Simulation summary

FeMn2TiO6 (R3) / DFT (PBEsol) / heat of formation -1.96 eV per atom
Rb2LiInH6 (Fm-3m) / DFT (PBEsol) / heat of formation -0.16 eV per atom
Pt2Ni2Ru3Rh (I4mm, no. 107) / r2SCAN meta-GGA / heat of formation 0.02 eV per atom
ZrSi6C3Ge4 (Cm) / r2SCAN meta-GGA (remark: doubtful: it includes the strain energy of another functional's geometry) / heat of formation 0.08 eV per atom
Sr2NiAg (P6_3/mmc, no. 194) / r2SCAN meta-GGA / heat of formation -0.06 eV per atom
Hf3Zr3PtNi (R3) / PET-OMat-S (machine-learned potential) / heat of formation -0.30 eV per atom
TaNi6Ge (P4/mmm, no. 123) / r2SCAN meta-GGA / heat of formation -0.29 eV per atom
TaS2 (P4_2/mnm, no. 136) / SevenNet-l3i5 (machine-learned potential) / heat of formation -0.89 eV per atom; vs experiment: TaS2 (phase not stated): formation enthalpy -354 kJ/mol (298.15 K)
PdCu4In (F-43m, no. 216) / MACE-MPA-0 (machine-learned potential) / heat of formation -0.09 eV per atom
ZnScBi (P4/nmm) / DFT (PBEsol) / heat of formation -0.35 eV per atom
RuRhNi3Al5 (P4mm) / DFT-LDA (remark: doubtful: it includes the strain energy of another functional's geometry) / heat of formation -0.76 eV per atom
ordered LaP0.8Sb0.2 (R-3m, no. 166) / DFT (PBEsol) / heat of formation -1.49 eV per atom